Calculated properties

| Crystal | Symmetry | Theory | Result |
|---|---|---|---|
| CeGe₃Ir | I4mm | r²SCAN | cerium 5d density of states at the Fermi energy per eV per cerium atom 0.18; cerium 4f density of states at the Fermi energy per eV per cerium atom 0.41; iridium 5d density of states at the Fermi energy per eV per iridium atom 0.23; germanium 4s density of states at the Fermi energy per eV per germanium atom 0.029; germanium 4p density of states at the Fermi energy per eV per germanium atom 0.15 |
| Ga₂Pd₈Zr | C2/m | r²SCAN | zirconium 4d density of states at the Fermi energy per eV per zirconium atom 0.86; palladium 4d density of states at the Fermi energy per eV per palladium atom 0.25; gallium 4s density of states at the Fermi energy per eV per gallium atom 0.12; gallium 4p density of states at the Fermi energy per eV per gallium atom 0.41 |
| C₂SeTeY₄ | P6̄m2 | r²SCAN | yttrium 4d density of states at the Fermi energy per eV per yttrium atom 0.12; carbon 2p density of states at the Fermi energy per eV per carbon atom 0.037; tellurium 5s density of states at the Fermi energy per eV per tellurium atom 0.00; tellurium 5p density of states at the Fermi energy per eV per tellurium atom 0.21; selenium 4p density of states at the Fermi energy per eV per selenium atom 0.017 |
| Al₄AuBa₂In₃ | P4̄m2 | r²SCAN | barium 5d density of states at the Fermi energy per eV per barium atom 0.37; gold 5d density of states at the Fermi energy per eV per gold atom 0.10; indium 5s density of states at the Fermi energy per eV per indium atom 0.021; indium 5p density of states at the Fermi energy per eV per indium atom 0.25; aluminum 3p density of states at the Fermi energy per eV per aluminum atom 0.31 |
| Ca₃Cu₂Zn | P4/mmm | r²SCAN | calcium 3d density of states at the Fermi energy per eV per calcium atom 0.82; copper 3d density of states at the Fermi energy per eV per copper atom 0.069; zinc 3d density of states at the Fermi energy per eV per zinc atom 0.007 |
| Al₉Fe₂La | P6/mmm | r²SCAN | lanthanum 5d density of states at the Fermi energy per eV per lanthanum atom 0.40; lanthanum 4f density of states at the Fermi energy per eV per lanthanum atom 0.089; iron 3d density of states at the Fermi energy per eV per iron atom 0.80; aluminum 3p density of states at the Fermi energy per eV per aluminum atom 0.16 |
| LaP₄Ru₄ | P4/mmm | r²SCAN | lanthanum 5d density of states at the Fermi energy per eV per lanthanum atom 0.62; lanthanum 4f density of states at the Fermi energy per eV per lanthanum atom 0.12; ruthenium 4d density of states at the Fermi energy per eV per ruthenium atom 0.46; phosphorus 3p density of states at the Fermi energy per eV per phosphorus atom 0.17 |
| CoGe₂IrSr | I4̄m2 | r²SCAN | strontium 4d density of states at the Fermi energy per eV per strontium atom 0.18; cobalt 3d density of states at the Fermi energy per eV per cobalt atom 0.47; iridium 5d density of states at the Fermi energy per eV per iridium atom 0.24; germanium 4s density of states at the Fermi energy per eV per germanium atom 0.030; germanium 4p density of states at the Fermi energy per eV per germanium atom 0.17 |
| Ag₂Al₆Cu | Immm | r²SCAN | copper 3d density of states at the Fermi energy per eV per copper atom 0.057; silver 4d density of states at the Fermi energy per eV per silver atom 0.036; aluminum 3p density of states at the Fermi energy per eV per aluminum atom 0.31 |
| MoTe₂Zr₆ | P6̄2m | r²SCAN | zirconium 4d density of states at the Fermi energy per eV per zirconium atom 0.95; molybdenum 4d density of states at the Fermi energy per eV per molybdenum atom 0.82; tellurium 5s density of states at the Fermi energy per eV per tellurium atom 0.010; tellurium 5p density of states at the Fermi energy per eV per tellurium atom 0.069 |
| La6ZnBi2 | P-62m | r2SCAN+rVV10 | lanthanum 5d density of states at the Fermi energy per eV per lanthanum atom 0.61; lanthanum 4f density of states at the Fermi energy per eV per lanthanum atom 0.067; zinc 3d density of states at the Fermi energy per eV per zinc atom 0.012; bismuth 6s density of states at the Fermi energy per eV per bismuth atom 0.006; bismuth 6p density of states at the Fermi energy per eV per bismuth atom 0.16 |
| AgBa₂NZn | P2₁/m | r2SCAN+rVV10 | barium 5d density of states at the Fermi energy per eV per barium atom 0.63; silver 4d density of states at the Fermi energy per eV per silver atom 0.030; zinc 3d density of states at the Fermi energy per eV per zinc atom 0.018; nitrogen 2p density of states at the Fermi energy per eV per nitrogen atom 0.28 |
| Mg8Rh2Zn | C2/m | r²SCAN | rhodium 4d density of states at the Fermi energy per eV per rhodium atom 0.24; zinc 3d density of states at the Fermi energy per eV per zinc atom 0.004 |
| GeInPt | P4/nmm | r²SCAN | platinum 5d density of states at the Fermi energy per eV per platinum atom 0.17; indium 5s density of states at the Fermi energy per eV per indium atom 0.038; indium 5p density of states at the Fermi energy per eV per indium atom 0.28; germanium 4s density of states at the Fermi energy per eV per germanium atom 0.081; germanium 4p density of states at the Fermi energy per eV per germanium atom 0.33 |
| K₂Mn₂S₆U | C2/m | r²SCAN | manganese 3d density of states at the Fermi energy per eV per manganese atom 0.24; uranium 6d density of states at the Fermi energy per eV per uranium atom 0.021; uranium 5f density of states at the Fermi energy per eV per uranium atom 0.15; sulfur 3p density of states at the Fermi energy per eV per sulfur atom 0.16 |
| Ba₃Pd₂Sb₄ | C2/m | r2SCAN+rVV10 | barium 5d density of states at the Fermi energy per eV per barium atom 0.25; palladium 4d density of states at the Fermi energy per eV per palladium atom 0.32; antimony 5s density of states at the Fermi energy per eV per antimony atom 0.019; antimony 5p density of states at the Fermi energy per eV per antimony atom 0.44 |
| AgCa₄Ni | C2/c | r²SCAN | calcium 3d density of states at the Fermi energy per eV per calcium atom 0.43; nickel 3d density of states at the Fermi energy per eV per nickel atom 0.25; silver 4d density of states at the Fermi energy per eV per silver atom 0.023 |
| AlFe₂Ni₃ | Cmmm | r²SCAN | iron 3d density of states at the Fermi energy per eV per iron atom 0.64; nickel 3d density of states at the Fermi energy per eV per nickel atom 0.36; aluminum 3p density of states at the Fermi energy per eV per aluminum atom 0.21 |
| PTc₃ | I4̄2m | r²SCAN | technetium 4d density of states at the Fermi energy per eV per technetium atom 0.78; phosphorus 3p density of states at the Fermi energy per eV per phosphorus atom 0.090 |
| AuGaIrLa₂ | P2₁/m | r²SCAN | lanthanum 5d density of states at the Fermi energy per eV per lanthanum atom 0.94; lanthanum 4f density of states at the Fermi energy per eV per lanthanum atom 0.11; iridium 5d density of states at the Fermi energy per eV per iridium atom 0.36; gold 5d density of states at the Fermi energy per eV per gold atom 0.083; gallium 4s density of states at the Fermi energy per eV per gallium atom 0.053; gallium 4p density of states at the Fermi energy per eV per gallium atom 0.81 |
| Ce₃GeRb₃S₈ | R3̄m | r2SCAN+rVV10 | cerium 5d density of states at the Fermi energy per eV per cerium atom 0.007; cerium 4f density of states at the Fermi energy per eV per cerium atom 4.57; germanium 4s density of states at the Fermi energy per eV per germanium atom 0.004; germanium 4p density of states at the Fermi energy per eV per germanium atom 0.002; sulfur 3p density of states at the Fermi energy per eV per sulfur atom 0.005 |
| CTiZnZr₂ | P4/mmm | r²SCAN | zirconium 4d density of states at the Fermi energy per eV per zirconium atom 0.37; titanium 3d density of states at the Fermi energy per eV per titanium atom 0.79; zinc 3d density of states at the Fermi energy per eV per zinc atom 0.011; carbon 2p density of states at the Fermi energy per eV per carbon atom 0.035 |
| LaNi₁₀Y | Pmmm | r²SCAN | lanthanum 5d density of states at the Fermi energy per eV per lanthanum atom 0.25; lanthanum 4f density of states at the Fermi energy per eV per lanthanum atom 0.044; yttrium 4d density of states at the Fermi energy per eV per yttrium atom 0.25; nickel 3d density of states at the Fermi energy per eV per nickel atom 0.67 |
| Al₂Co₁₅La₂ | R3̄m | r²SCAN | lanthanum 5d density of states at the Fermi energy per eV per lanthanum atom 0.37; lanthanum 4f density of states at the Fermi energy per eV per lanthanum atom 0.078; cobalt 3d density of states at the Fermi energy per eV per cobalt atom 0.63; aluminum 3p density of states at the Fermi energy per eV per aluminum atom 0.26 |